Al2CoCu [P4/mmm, #123] ([110] axis strained by +2.4%, remaining dimensions unchanged) was studied in MACE-MPA-0 (machine-learned potential) (remark: without LO-TO splitting), where its highest zone-center phonon equals 330 cm-1. Within DFT (PBE), Al2CuRu [P4/mmm, #123] (remark: without LO-TO splitting) is found to have a highest zone-center phonon of 396 cm-1. A free-standing 2D crystal of SeTeW was studied in DFT (PBE) (remark: without LO-TO splitting), where its highest zone-center phonon equals 275 cm-1. Hf2LaNaO6 [I-42m, #121] was studied in MACE-MPA-0 (machine-learned potential) (remark: without LO-TO splitting), where its highest zone-center phonon equals 781 cm-1.